At the r2SCAN+rVV10 level, the reaction Hf(OiPr)4 → Hf(OiPr)3* + OiPr* (with further changes of bonds; Hf(OiPr)4 = tetraisopropoxohafnium) on bare C54-TiSi2(001) (1.57 nm² cell) (remark: other bonds change too; the slab has a lower form) shows a Bader charge of the reacting Hf atom at the transition state of 2.13 e and a Bader charge of the reacting O atom at the transition state of -1.21 e. According to r2SCAN+rVV10, the reaction HfCl4 → HfCl3* + Cl* at a full inhibitor layer of 1,2,4-triazole (bound by triazole → C2H3N3*; 3.8 per nm²), less one molecule per cell, on clean Ru(0001) surface (in-plane cell area 1.57 nm²) (remark: an unconfirmed saddle; the inhibitors move aside, over an unknown barrier) has a Bader charge of the reacting Hf atom at the transition state of 2.19 e and a Bader charge of the reacting Cl atom at the transition state of -0.55 e. According to r2SCAN+rVV10, the reaction PhSH → SPh* + H* (by S-H scission; PhSH = benzenethiol) on amorphous HfO2 with 6.7 OH/nm² (in-plane cell area 1.19 nm²) (remark: one patch of a glass that a learned potential made) has a Bader charge of the reacting Hf atom at the transition state of 2.70 e, a Bader charge of the reacting O atom at the transition state of -1.23 e, a Bader charge of the reacting S atom at the transition state of -0.35 e and a Bader charge of the reacting H atom at the transition state of 0.41 e. At the r2SCAN+rVV10 level, the reaction O-HfCl3* + H2Se → O-HfCl2(SeH)* + HCl (co-reactant's ligand exchange; following O-H* + HfCl4 → O-HfCl3* + HCl; the grafted Hf is bonded to one O and one OH of the surface) on silanol-terminated SiO2(101) in the α-cristobalite structure, α_OH = 4.9 OH/nm² (single silanols only) (in-plane supercell area 1.63 nm²) shows a Bader charge of the reacting Hf atom at the transition state of 2.50 e, a Bader charge of the reacting Cl atom at the transition state of -0.48 e, a Bader charge of the reacting Se atom at the transition state of -0.37 e and a Bader charge of the reacting H atom at the transition state of 0.32 e.